Simulation summary

Task: estimate the r2SCAN result for an O atom (bonded to 3 Ga at 1.85 to 1.92 Å) in amorphous In-Ga-Zn-O (In:Ga:Zn = 1:2:1) (non-defective cell, melt-quench realization 2) (remark: such values missed their lab check; a learned potential made the glass).
Answer: ¹⁷O quadrupole coupling constant (C_Q) 4.10 MHz and η_Q 0.80

Q: What does r2SCAN give for an O atom (bonded to 1 In, 2 Ga and 1 Zn; 2.73 Å from the defect) at an O vacancy (charge 0; the missing O was bonded to 2 In, 1 Ga and 1 Zn; nearest metals Zn at 1.8 Å, In at 1.9 Å, In at 2.7 Å, Ga at 3.3 Å and Ga at 3.5 Å) in amorphous InGaZnO4 (cooled at 270 K/ps) (remark: such values missed their lab check; a learned potential made the glass; includes a lasting rearrangement of the glass)?
A: The ¹⁷O quadrupole coupling constant (C_Q) is 2.53 MHz and the η_Q is 0.25.

Task: estimate the LAK on r2SCAN geometries result for an O atom (bonded to 1 Ga and 3 Zn; 2.60 Å from the defect) at interstitial H (charge -1; as H on metal; nearest metals Zn at 1.7 Å, Zn at 1.8 Å, Zn at 1.9 Å, Ga at 3.1 Å and Ga at 3.5 Å) in amorphous gallium zinc oxide with an atomic Ga:Zn ratio of 2:1 (remark: such values missed their lab check; a learned potential made the glass; usually not the lowest form at this charge; includes a lasting rearrangement of the glass).
Answer: ¹⁷O quadrupole coupling constant (C_Q) -3.36 MHz

Task: estimate the r2SCAN with semicore states result for an O atom (bonded to 1 In, 1 Ga and 2 Zn at 1.90 to 2.16 Å) in amorphous In-Ga-Zn oxide (In:Ga:Zn = 1:3:2) (defect-free, quenched sample 5) (remark: such values missed their lab check; a learned potential made the glass).
Answer: ¹⁷O quadrupole coupling constant (C_Q) 3.00 MHz

Task: estimate the r2SCAN result for an O atom (bonded to 3 In; to 4 In without the defect; 3.95 Å from the defect) at interstitial H (charge +1; as a hydroxyl; nearest metals In at 2.6 Å, In at 2.6 Å, In at 3.0 Å, In at 3.1 Å and In at 3.2 Å) in amorphous In-Ga-Zn-O (In:Ga:Zn = 10:1:1) (remark: such values missed their lab check; a learned potential made the glass; includes a lasting rearrangement of the glass).
Answer: ¹⁷O quadrupole coupling constant (C_Q) 3.04 MHz and η_Q 0.72

Task: estimate the r2SCAN result for an O atom (bonded to 1 In, 1 Ga and 2 Zn; 3.11 Å from the defect) at interstitial H (charge -1; as H on metal; nearest metals Zn at 1.6 Å, Ga at 1.8 Å, In at 3.0 Å, Zn at 3.5 Å and In at 3.5 Å) in amorphous In-Ga-Zn-O (In:Ga:Zn = 2:1:2) (remark: such values missed their lab check; a learned potential made the glass; usually not the lowest form at this charge; includes a lasting rearrangement of the glass).
Answer: ¹⁷O quadrupole coupling constant (C_Q) -1.65 MHz and η_Q 0.36

Task: estimate the LAK on r2SCAN geometries result for an O atom (bonded to 2 In and 2 Zn; 3.13 Å from the defect) at interstitial H (charge +1; as a hydroxyl; nearest metals Zn at 2.5 Å, Zn at 2.5 Å, In at 2.7 Å, Zn at 2.7 Å and In at 3.0 Å) in amorphous In-Ga-Zn-O (In:Ga:Zn = 2:1:3) (remark: such values missed their lab check; a learned potential made the glass; the sign means little, as η is near 1).
Answer: ¹⁷O quadrupole coupling constant (C_Q) 1.10 MHz

Task: estimate the r2SCAN result for an O atom (bonded to 2 In and 1 Zn; 2.99 Å from the defect) at an O vacancy holding one H (charge -1; as H on metal; the missing O was bonded to 1 In, 1 Ga and 2 Zn; nearest metals In at 1.4 Å, In at 2.1 Å, In at 2.1 Å, Zn at 3.0 Å and Ga at 3.4 Å) in amorphous In-Ga-Zn-O (In:Ga:Zn = 4:2:3) (remark: such values missed their lab check; a learned potential made the glass; metals trap two of the electrons, and in HSE06 such forms are almost never as stable as charge +1).
Answer: ¹⁷O quadrupole coupling constant (C_Q) 6.26 MHz and η_Q 0.34

Q: What does LAK on r2SCAN geometries give for an O atom (bonded to 2 In and 2 Zn; 3.57 Å from the defect) at an O vacancy (charge 0; the missing O was bonded to 2 In and 1 Zn; nearest metals In at 1.3 Å, In at 2.2 Å, Zn at 2.8 Å, Ga at 3.2 Å and In at 3.5 Å) in amorphous In-Ga-Zn-O (In:Ga:Zn = 3:1:1) (remark: such values missed their lab check; a learned potential made the glass; includes a lasting rearrangement of the glass)?
A: The ¹⁷O quadrupole coupling constant (C_Q) is 2.23 MHz.

Q: What does HSE06 on r2SCAN geometries give for an O atom (bonded to 2 In and 2 Zn; 3.29 Å from the defect) at an O vacancy holding two H (charge +2; as one H on metal and a hydroxyl; the missing O was bonded to 2 In and 1 Zn; nearest metals In at 2.0 Å, In at 2.1 Å, Zn at 2.3 Å, In at 3.2 Å and Zn at 3.3 Å) in amorphous In-Ga-Zn-O (In:Ga:Zn = 5:1:3) (remark: such values missed their lab check; a learned potential made the glass)?
A: The ¹⁷O quadrupole coupling constant (C_Q) is 2.45 MHz.

Task: estimate the HSE06 on r2SCAN geometries result for an O atom (bonded to 2 In, 1 Ga and 1 Zn; 3.64 Å from the defect) at interstitial H (charge +1; as a hydroxyl; nearest metals In at 2.5 Å, In at 2.7 Å, In at 2.7 Å, In at 2.7 Å and Zn at 2.7 Å) in amorphous In-Ga-Zn-O (In:Ga:Zn = 2:2:1) (remark: such values missed their lab check; a learned potential made the glass; includes a lasting rearrangement of the glass).
Answer: ¹⁷O quadrupole coupling constant (C_Q) -1.56 MHz

Q: What does r2SCAN give for an O atom (neighbours Zn at 1.85 Å (which has 4 O), Zn at 1.86 Å (4 O), In at 2.02 Å (6 O); 3.45 Å from the defect) at an O vacancy (charge +2; the missing O was bonded to 4 Zn; nearest metals Zn at 2.4 Å, Zn at 2.5 Å, Zn at 2.6 Å, Zn at 2.6 Å and Zn at 3.3 Å) in amorphous indium zinc oxide with an atomic In:Zn ratio of 1:3 (remark: such values missed their lab check; a learned potential made the glass; includes a lasting rearrangement of the glass)?
A: The ¹⁷O quadrupole coupling constant (C_Q) is 4.96 MHz and the η_Q is 0.45.